Zn8Hf in I4/mmm, no. 139 by vdW-DF-C09 -> average DOS within approximately ±0.2 eV of the Fermi level 0.331 states/eV per atom
CaSr2NAs in Imma, no. 74, P_As, on 1 of 8 sublattice sites by r²SCAN+SOC -> substitutional energy 0.36 eV
HgAg2SiSeTe3 in Cm, no. 8 by HSE -> V/N 30.3 Å³ per atom
Ba2MgP2 in Cmc21, (100) surface, 6.6 Å film by GGA-PBEsol -> E_surf 0.92 J m⁻²
PtPd4Bi in C2/m, Sn substituting for Bi, 1 in 6 by SOGGA -> average DOS within approximately ±0.4 eV of the Fermi level 0.834 states/eV per atom
RuV2 in Cmcm, no. 63, (001) facet, 6.3 Å slab by r²SCAN -> work function 4.74 eV
CuScCa2O6 in Fm-3m, no. 225 by LDA+U -> V/N 10.9 Å³ per atom
Pt2MnZr in P4/mmm, no. 123, V_Mn[0], relative to the pure elements, supercell of 32 atoms by r²SCAN+rVV10 (remark: doubtful: it includes the strain energy of another functional's geometry) -> formation energy E_f 1.32 eV
BaMgTe2O7 in Ama2, As substituting for O (site 1 of 5), 1 in 28 by GGA-PBEsol -> net μ_spin per cell 1 Bohr magnetons, maximum site-projected spin moment 0.415 Bohr magnetons
W2TaTi in F-43m, no. 216, (110) facet, 9.0 Å slab by r²SCAN -> average DOS within approximately ±0.2 eV of the Fermi level 1.157 states/eV per atom
In7Au2Sr3 in C2/m, no. 12 by HSE (remark: doubtful: it includes the strain energy of another functional's geometry) -> E_f -0.45 eV atom⁻¹
ZnCaAsH in Cmc21, no. 36 by HSE -> calculated band gap Eg 1.68 eV
K2FrH3 in P-3m1, no. 164, (11-20) facet, 4.1 Å slab by PET-MAD-S 1.6+D3(BJ) (machine-learned potential) -> E_surf 0.24 J m⁻²
AlLaGeO5 in C2/c, no. 15 by HSE -> V/N 12.0 Å³ per atom
CuLuO3 in Pnma, no. 62, (100) facet, 12.2 Å slab by MACE-MPA-0 (machine-learned potential) -> E_surf 0.86 J m⁻²
Zn3Se2Te in Cc, no. 9 by GGA-PBEsol (remark: without LO-TO splitting) -> top zone-centre optical mode 220 cm-1
Zn3PdY3Si2 in P-62m, no. 189, (10-10) facet, 11.7 Å slab by r²SCAN+SOC -> average DOS within approximately ±0.2 eV of the Fermi level 0.461 states/eV per atom
Sn6PdBa2 in P-3m1, no. 164 by r²SCAN -> average DOS within approximately ±0.2 eV of the Fermi level 0.355 states/eV per atom
CoSeS in P3m1, no. 156, free-standing 2D crystal, 3 monolayers by HSE -> average DOS within approximately ±0.2 eV of the Fermi level 0.364 states/eV per atom
ordered Sc0.5Ga0.25Al0.25N in Pm, no. 6, Zn_Ga, on 1 of 4 sublattice sites by HSE -> calculated maximum bandgap in the neighbourhood of the Fermi energy 2.068 eV, calculated HOMO-LUMO gap 1.505 eV, net μ_spin per cell 1 Bohr magnetons, maximum site-projected spin moment 0.578 Bohr magnetons
Zn2Ni3Ti in P-3m1, no. 164 by LDA (remark: doubtful: it includes the strain energy of another functional's geometry) -> E_f -0.37 eV atom⁻¹
Ga2AuPt2 in P4/mbm, no. 127, (100) facet, 7.4 Å slab by r²SCAN -> work function 5.01 eV
FeMo2Ta3 in P4/mmm, no. 123, (110) facet, 8.9 Å slab by HSE (remark: doubtful: it includes the strain energy of another functional's geometry) -> E_surf 2.79 J m⁻²
NaRb2P in P63/mmc, no. 194, (10-10) facet, 9.1 Å slab by HSE (remark: doubtful: it includes the strain energy of another functional's geometry) -> E_surf 0.31 J m⁻²
Al2Pd5 in C2/c, no. 15, Ag_Pd (12-fold site), on 1 of 20 sublattice sites by GGA-PBEsol -> average DOS within approximately ±0.4 eV of the Fermi level 0.350 states/eV per atom
PtV7 in I4/mmm, no. 139, W_V (next to 4 Pt and 10 V), on 1 of 28 sublattice sites by r²SCAN -> substitutional energy 0.16 eV
MnTa4 in I4/m, no. 87, (110) facet, 5.1 Å slab by MACE-MPA-0 (machine-learned potential) -> E_surf 2.48 J m⁻²
GaPd2Sc in Fm-3m, no. 225, Pb_Ga, dopant: Pb, 6.25% by GGA-PBEsol -> average DOS within approximately ±0.4 eV of the Fermi level 0.517 states/eV per atom
Cd2GeAs4 in Pnma, no. 62, Cu_Ge, on 1 of 4 sublattice sites by r²SCAN (remark: doubtful) -> substitutional energy 1.58 eV
Co2PtNi3Al6 in P2/m, (100) surface, 6.1 Å film by AM05 (remark: doubtful) -> average DOS within approximately ±0.2 eV of the Fermi level 0.605 states/eV per atom
Cr8Mn3Si5 in Pm-3m, no. 221 by MACE-MPA-0 (machine-learned potential) -> V/N 11.3 Å³ per atom
NaRbO in P4/nmm, no. 129, (100) facet, 10.1 Å slab by GGA-PBEsol -> E_surf 0.38 J m⁻²